Q: What does r2SCAN give for an H atom (neighbours Ga at 1.61 Å (which has 3 O), Zn at 2.02 Å (2 O); nearest O at 2.74 and 2.76 Å) at an O vacancy holding one H (charge -1; as H on metal; the missing O was bonded to 1 Ga and 2 Zn; nearest metals Ga at 1.7 Å, Zn at 1.9 Å, Zn at 2.1 Å, Ga at 3.2 Å and Ga at 3.6 Å) in amorphous InGaZnO4 (remark: such values missed their lab check, which had only other elements; a learned potential made the glass; it may ionize in a larger cell; metals trap two of the electrons, and in HSE06 such forms are almost never as stable as charge +1)?
A: The ²H quadrupolar coupling constant (C_Q) is 0.061 MHz and the η (EFG) is 0.16.